Q: What does PBEsol give for Fe substituting for Co (site 2 of 3) in Co3NiSi2 [Pmn21] (1 in 12)?
A: The D(E) averaged from about 0.4 eV below to about 0.4 eV above EF is 0.853 states/eV per atom, the near-EF spin polarization is -14.39 %, the net spin magnetic moment per cell is 5.296 Bohr magnetons and the maximum spin magnetic moment on a single atom is 0.904 Bohr magnetons.